aluminium phosphide in No. 136, ε_biax = +3% in the (100) plane, all other strains zero by r2SCAN → lowest optical phonon at the zone centre (negative if imaginary) 68.73 cm⁻¹, mean electronic relative permittivity 7.186, long-wavelength refractive index (mean over directions) 2.681 [experimental value: unstrained AlP (F-43m): electronic permittivity 7.54, refractive index 2.97 (at the band-gap photon energy)]
Ta5Ni2 in No. 139 by HSE06 → lowest optical phonon at the zone centre (negative if imaginary) 58.84 cm⁻¹